Hf1 Pt9 Zn2 (P4/mmm), Pt-site Ni (Ni_Pt) (site 3 of 4), substitution level 1/18 | HSEsol | mean density of states in a window of roughly ±0.4 eV centred on EF: 0.542 states/eV per atom
Li1 Na1 Te1 (P4/nmm) | GW (G0W0@r2SCAN) | computed direct band gap: 3.854 eV
Ag1 In2 Ni2, (0001) film, roughly 10 angstroms thick, using the ordered phase's crystallographic axes, outermost indium atoms replaced by bismuth | WC | workfunction: 4.1 eV
Fe1 Zn1 Zr6 (C2/m), neutral Zr vacancy (V_Zr) (12-fold site), vs. pure elements, 32 atoms/cell | DFT-PBEsol | energy of formation: 2.5 eV